r2SCAN+rVV10 gives Ni3Bi2S2 (I213) a K0 of 81 GPa.